Calculated properties

NbO2 (P2_1/c, #14) was studied in DFT-r2SCAN, where its pressure coefficient of the band gap dE_g/dP equals -9.5 meV/GPa, its calculated volume deformation potential of the band gap a_V equals 1.59 eV, its calculated hydrostatic deformation potential of the lowest direct gap (dE/d ln V) equals 1.31 eV and its bulk modulus −V(∂P/∂V) equals 166 GPa. Experiment gives NbO2 (tetragonal, I41/a) a bulk modulus of 234.19 GPa (296 K, isothermal, Hill average from single-crystal constants, ultrasonic pulse). Within DFT-r2SCAN, Mn23Tb6 (Fm-3m, #225) is found to have a compression modulus of 67 GPa. Within DFT-r2SCAN, RuSbP (P2_1/c, #14) is found to have a ruthenium electric field gradient (V_zz) of 2.40 ×10²¹ V/m², a quadrupole asymmetry parameter for ruthenium of 0.85, a magnitude of the Ru quadrupole coupling constant of 26.7 MHz, a max. NQR freq. (Ru) of 7.22 MHz, an antimony electric field gradient (V_zz) of 21.9 ×10²¹ V/m² and a quadrupole asymmetry parameter for antimony of 0.81. CuSbP2O8 (P2_1/m, #11) was studied in DFT-r2SCAN, where its average Bader volume of Cu equals 10.5 Å3, its average Bader volume of Sb equals 12.8 Å3, its average Bader volume of P equals 2.9 Å3 and its average Bader volume of O equals 14.8 Å3. Within DFT-r2SCAN, Y8CN3S3 (R-3m, #166) is found to have a bare conduction-electron plasma energy E_p of 3.34 eV, a lowest of the three principal unscreened plasma energies of 2.80 eV, an energy of the lowest plasmon mode of 13.04 eV, a total solar absorptance of an opaque surface of 61 %, a T_vis of a 10 nm film of 62 % and a spectral width of the hyperbolic regime of 0.00 eV. ordered Mg1.5Zn1.5Ga4 (Immm, #71) was studied in DFT-r2SCAN, where its enthalpy of formation equals -0.06 eV atom⁻¹. Within DFT-r2SCAN, PbAgSeF (P4/nmm, #129) is found to have a distance between the nearest lead and fluorine atoms of 2.55 Å and a distance between the nearest silver and selenium atoms of 2.78 Å. Within DFT-r2SCAN, the 99Ru Mössbauer spectrum of RuCoLa6Ca2 (Fm-3m, #225) is found to have a Ru isomer shift δ (vs. Ru metal) of 0.25 mm/s and a quadrupole coupling eQV_zz at the Ru site of 0.00 mm/s. Within r2SCAN+rVV10, C7H8N2S (P2_1/c, #14) is found to have an effective mass of electrons at an angle of 4° to [10−1] of 3.1 m_0, an electron effective mass along b of 5.7 m_0 and an effective mass of electrons at an angle of 23° to [101] of 8.3 m_0. Within DFT-r2SCAN, Mg2Ni3Ir (R-3m) is found to have a ρ × λ (worst axis) of 12.4 ×10⁻¹⁶ Ω m² and a transport spin polarization of 6 %. SrRhIrSn2 (P4/nmm) was studied in DFT-r2SCAN, where its mean net atomic charge of Sr from Bader analysis equals 1.43 e, its mean net atomic charge of Rh from Bader analysis equals -0.78 e, its mean net atomic charge of Ir from Bader analysis equals -1.49 e and its mean net atomic charge of Sn from Bader analysis equals 0.42 e. Within DFT-r2SCAN, VMnAl (I4mm) is found to have a ρ × λ (worst axis) of 353 ×10⁻¹⁶ Ω m². La4P3Cl (Cmmm, #65) was studied in r2SCAN+rVV10, where its 5d orbital population per La atom (occupied states) equals 2.0, its lanthanum 5d band centre (filled states only, Fermi level at zero) equals -2.89 eV, its 4f orbital population per La atom (occupied states) equals 0.2, its lanthanum 4f band centre (filled states only, Fermi level at zero) equals -2.18 eV, its 3p orbital population per P atom (occupied states) equals 3.8 and its phosphorus 3p band centre (filled states only, Fermi level at zero) equals -2.59 eV. Within r2SCAN+U+rVV10, K3NaMn2Cl9 (P-3m1) is found to have a magnitude of the Mn quadrupole coupling constant of 4.27 MHz and a max. NQR freq. (Mn) of 1.28 MHz. Within DFT-r2SCAN, ReTiCe2N6 (P2_1/c, #14) is found to have a Ce 5d partial density of states at the Fermi level per eV per Ce atom of 0.065, a Ce 4f partial density of states at the Fermi level per eV per Ce atom of 0.84, a Ti 3d partial density of states at the Fermi level per eV per Ti atom of 0.33, a Re 5d partial density of states at the Fermi level per eV per Re atom of 0.83 and a N 2p partial density of states at the Fermi level per eV per N atom of 0.10. Ni2CuK3F9 (C2/m, #12) was studied in r2SCAN+U, where its average Bader volume of K equals 17.3 Å3, its average Bader volume of Cu equals 8.5 Å3, its average Bader volume of Ni equals 8.5 Å3 and its average Bader volume of F equals 13.0 Å3. Pd2LaSb2 (I4/mmm, #139) was studied in DFT-r2SCAN, where its electronic density of states N(E_F) with SO coupling equals 0.32 per eV per atom. Within DFT-r2SCAN, Cu5BaP3 (Cmcm, #63) is found to have a 5p orbital population per Ba atom (occupied states) of 6.0, a barium 5p band centre (filled states only, Fermi level at zero) of -13.34 eV, a 3d orbital population per Cu atom (occupied states) of 9.7, a copper 3d band centre (filled states only, Fermi level at zero) of -3.35 eV, a 3p orbital population per P atom (occupied states) of 4.3 and a phosphorus 3p band centre (filled states only, Fermi level at zero) of -3.90 eV. Within DFT-r2SCAN, AlFe6Ge (P4/mmm, #123) is found to have a ρ_calc of 7.44 g/cm3. Zn3PtPd (Cmcm, #63) was studied in DFT-r2SCAN, where its distance between the nearest platinum and zinc atoms equals 2.61 Å and its distance between the nearest palladium and zinc atoms equals 2.62 Å. CoPbHBP2O9 (P-1, #2) was studied in DFT-HSE06, where its largest unsigned sphere-projected magnetic moment among cobalt sites equals 2.64 Bohr magnetons. Within DFT-HSE06, Na2(O2)Cl (C2/m) is found to have a largest unsigned sphere-projected magnetic moment among oxygen sites of 0.31 Bohr magnetons. Ga16Ir7Zr6 (Fm-3m, #225) was studied in DFT-r2SCAN, where its electronic density of states N(E_F) with SO coupling equals 0.52 per eV per atom. Mg4Y3Sr (P4/mmm, #123) was studied in DFT-r2SCAN, where its ρ × λ (worst axis) equals 21.4 ×10⁻¹⁶ Ω m² and its transport spin polarization equals 13 %.